compound; space group; system; functional; result
Cd2PbSiAs4; I-4; -; r2SCAN+rVV10; energy offset between the first and second valence bands 0.00 eV
NbCo3In2; P4/mmm; -; r2SCAN; maximum ρλ over the transport axes 72.4 ×10⁻¹⁶ Ω m²
Hf3N; R-3c; -; r2SCAN; mean imaginary dielectric constant ε₂ due to interband transitions at wavelengths of 800 to 2500 nm 24
Sr2Ca3LaTe6; C2/m; -; r2SCAN+rVV10; "second-order elastic constant C44 44.3 GPa; second-order elastic constant C55 21.9 GPa; second-order elastic constant C66 19.2 GPa; second-order elastic constant C15 10.7 GPa; second-order elastic constant C25 -6.3 GPa; second-order elastic constant C35 -4.9 GPa"
Zn2Ta2O7; C2/c; -; r2SCAN; "energy above hull (E_hull) 77 meV atom⁻¹; E_coh 6.03 eV per atom; calculated density 6.76 g/cm³; formation energy E_f calculated with spin–orbit coupling (SOC) -2.504 eV per atom"
Cs3Ce2ZrS6; C2/m; -; r2SCAN+rVV10; heat of formation -1.97 eV per atom
VO(PO4) (vanadium oxyphosphate); P4/nmm; -; r2SCAN+rVV10 shifted to the HSE06 gap; "n(E ⊥ c) at 589 nm 2.16; index of refraction along c at a wavelength of 589 nm 2.05"
SrAl2S4; I422; -; r2SCAN; V/N 23.6 A^3/atom
IrPt2Cu; Cmmm; -; r2SCAN; "unscreened free-carrier plasma energy ħω_p 7.52 eV; unscreened plasma energy (minimum over polarisation directions) 6.97 eV; plasmonic FOM (−Re ε/Im ε) at 633 nm 0.88; solar absorptance at zero transmittance 23 %; luminous transmittance of a 10 nm thick film 19 %; width of the hyperbolic frequency range 0.00 eV"
Tl2Co3Br8; C2/m; -; r2SCAN+U+rVV10; CBM effective mass 41.00 mₑ
CsHgIBr2; P2_1/m; -; r2SCAN+rVV10; "Bader volume averaged over Cs sites 38.2 Å3; Bader volume averaged over Hg sites 24.8 Å3; Bader volume averaged over I sites 49.8 Å3; Bader volume averaged over Br sites 36.4 Å3"
CsTlV2O6; C2/c; -; r2SCAN shifted to the HSE06 gap; "principal refractive index at 589 nm (axis inclined 9° to c) 1.91; b-axis refractive index at 589 nm 2.06; 589 nm index of refraction with vibration direction approximately normal to (100) 2.08"
MnPt5Ga; P4/mmm; -; r2SCAN; "L* 82; CIELAB a* 1; CIE b* -1; chroma C* 2"
K3YTa2O8; P-3m1; -; r2SCAN; "m_h (∥ ab) 4.4 mₑ; c-axis hole effective mass 4.5 mₑ"
LaPdAuGe2; I-4m2; -; r2SCAN; heat of formation -0.77 eV per atom
C4H12CaO10; P-1; -; r2SCAN+rVV10; "electric field gradient (EFG) V_zz at calcium nuclei 1.02 ×10²¹ V/m²; η of the EFG at Ca 0.79; Ca quadrupolar coupling magnitude 1.01 MHz; highest Ca NQR frequency 0.202 MHz"
CaMgOS; Pca2_1; -; r2SCAN with spin–orbit coupling; r2SCAN band gap with spin-orbit coupling 3.43 eV
Mn3CoB4; Pm; -; r2SCAN; "logarithmic derivative of the magnetic moment with respect to volume 1.26; hydrostatic bulk modulus 254 GPa"
Ba3TaNb4O15; P4/mbm; -; r2SCAN; "Nb quadrupolar coupling magnitude 45.0 MHz; highest Nb NQR frequency 7.38 MHz"
Rb2U3MoO12; C2/m; -; r2SCAN+U; CBM effective mass 7.00 mₑ
V2Ru3Ge; Cmmm; 99Ru Mössbauer spectrum; r2SCAN; ⟨δ⟩ relative to Ru metal -0.21 mm/s
TiIr2Pt; P4/mmm; -; r2SCAN; "unscreened free-carrier plasma energy ħω_p 5.40 eV; unscreened plasma energy (minimum over polarisation directions) 4.98 eV; solar absorptance at zero transmittance 39 %; luminous transmittance of a 10 nm thick film 7 %; width of the hyperbolic frequency range 0.00 eV; mean imaginary dielectric constant ε₂ due to interband transitions at wavelengths of 800 to 2500 nm 24"
GeAs; R3m; -; r2SCAN+rVV10; "second-order elastic constant C11 136 GPa; second-order elastic constant C12 31.5 GPa; second-order elastic constant C13 13.8 GPa; second-order elastic constant C33 28.4 GPa; second-order elastic constant C44 13.2 GPa; second-order elastic constant C14 4.9 GPa"
GaAsO4 (gallium orthoarsenate); C222_1; -; r2SCAN; K_0 19 GPa